amorphous Si3N4 substrate covered with NH2 at 4.3 per nm² and NH at 4.3 per nm², etch step (*N)3Si(OH) + H2O(g) + H2O(g) → (*N)2Si(OH)2 + *NH + H2O(g) (H2O breaking the Si-N back bond, with a second H2O as the proton's relay), at the Si that starts bonded to O at 1.65, N at 1.74, N at 1.75 and N at 1.77 Å, whose 1.75 Å bond breaks, 1.16 nm² cell
functional: RPBE//r2SCAN+rVV10
remark: r2SCAN+rVV10 missed its lab check on barriers; a lower path may exist; its edge-sharing tetrahedra may be unusually reactive; one patch of a glass that a learned potential made; one site of one small amorphous model; the surface is metastable, as it has a lower form
activation barrier relative to the adsorbed reactants: 3.04 eV
transition state energy E_TS referenced to the free reactants: 2.69 eV
reverse activation energy relative to the adsorbed products: 2.77 eV

adsorbate-free Ru(0001), band of the scissor of CH2 bonded to three Ru (one mode per cell) at the reacting site after the step Me* → CH2* + H* (earlier: Me is adsorbed alone), 1.0 nm² cell
functional: r2SCAN+rVV10
remark: such values missed their lab check in r2SCAN+rVV10; the product may have lower forms
wave number (harmonic): 1569 cm⁻¹
harmonic frequency ω of the deuterated analog (D for H): 1128 cm⁻¹

luzonite-type Ga0.75Al0.25As, W_Al defect, an ordered alloy
functional: HSE06
remark: spin-orbit coupling matters here, and is left out; less sure for a partly filled d or f shell
(+1/0) CTL above the VBM: 1.02 eV
(+1/0) CTL below the CBM: 0.65 eV
(0/-1) CTL above the VBM: 1.45 eV
(0/-1) CTL below the CBM: 0.22 eV

fluorinated monoclinic HfO2(-111) surface (18.3 F/nm²), C atom (bonded to 3 H and Al; one of 2 alike) of intact adsorbed AlMe2(OiPr), coverage 0.76 per nm²
functional: HSE06 ΔSCF on r2SCAN+rVV10 geometries
remark: its lab check passed, but had no case like this; the surface is metastable, as it has a lower form; a bond of the surface opens
BE(C 1s) relative to E_vac of the surface prior to adsorption (single-line experimental calibration): 289.54 eV

aluminium nitride, V_N–Ca_Al pair, charge +1, spin 1/2, about Cs symmetry, nucleus: Al with 4 N at 1.87 to 1.93 Å, 2.97 Å from the atom with the most spin, mean of 2 alike
functional: DD-PBE0 on HSE06 geometries
remark: the sign means little, as η is near 1
²⁷Al quadrupolar coupling constant: 3.51 MHz

elemental tantalum in Im-3m, #229, V_Ta–O_i pair
functional: r2SCAN
relaxation volume in a 216-site supercell: -4.1 Å^3
minimum interatomic distance between the defect atom and Ta: 2.11 angstrom
offset of the O atom from the centre of the vacant lattice site: 1.55 angstrom
Bader charge of the O defect atom: -1.38 e

low-cristobalite SiO2 (101) facet terminated by single silanols at 4.9/nm², C atom (in C8H21HfN2S; bonded to 2 H, N and C; one of 4 alike) of the adsorbed product of the step O-Hf(NEt2)3* + H2S → O-Hf(NEt2)2(SH)* + HNEt2 (earlier: Hf(NEt2)4 binds at O-H and loses NEt2 as HNEt2), coverage 0.61 per nm²
functional: HSE06 ΔSCF on r2SCAN+rVV10 geometries
remark: its lab check passed, but had no case like this; the product may have lower forms
BE(C 1s) relative to E_vac of the surface prior to adsorption (single-line experimental calibration): 290.53 eV

polar orthorhombic (Pca21) ZrO2 with Sc on 12.5% of the cation sites and Mo on 6.25% of the cation sites, stress-free, one quasi-random Zr26Sc4Mo2O64 cell, uniform polarization reversal with oxygen crossing the cation planes, through Pbcm
functional: LDA
remark: the same calculation in r2SCAN+rVV10 missed its lab check; real films switch at far lower fields
E_c (intrinsic, max. path slope, forward): 15.4 MV/cm
intrinsic E_c from the steepest slope of the path (backward): 15.2 MV/cm

amorphous In-Ga-O with In:Ga = 2:1, O atom (bonded to 2 In and 2 Ga; to 1 In and 2 Ga without the defect; 3.17 Å from the defect) at an O vacancy holding two H (charge +2; as one H on metal and a hydroxyl; the missing O was bonded to 2 In and 2 Ga; nearest metals Ga at 1.8 Å, Ga at 1.9 Å, In at 2.7 Å, In at 3.2 Å and Ga at 3.5 Å)
functional: HSE06 on r2SCAN geometries
remark: such values missed their lab check; a learned potential made the glass; includes a lasting rearrangement of the glass
¹⁷O quadrupolar coupling constant C_Q: 3.79 MHz

vanadium aluminium carbide in P6_3/mmc, #194, Cd_Al defect
functional: PBEsol on r2SCAN geometries
remark: not checked against measurements
solution energy of Cd relative to bulk Cd and bulk Al: 1.11 eV

gallium mononitride, Be_i–Fe_Ga pair, charge +2, Cs symmetry
functional: RPBE at r2SCAN's lattice
average distance between the defect Be atom and 3 neighboring N atoms: 1.680 angstrom

wurtzite BeO in P63mc, interstitial S, in the lowest form on its migration path
functional: PBEsol
remark: not checked against measurements
V_rel (q = -2, E_F = VBM): 30.5 Å^3
relaxation volume ΔV_rel of the -2 charge state, Fermi energy at the conduction band edge: 15.1 Å^3